First-principles data

Compound & Symmetry & Method & Distance to the next valence band [eV] \\
\hline
orthorhombic Cs3Ge2Br3Cl4 & Imm2, no. 44 & r2SCAN+rVV10 & 0.46 \\
triclinic C19H16N2O2 & P-1, no. 2 & r2SCAN+rVV10 & 0.00 \\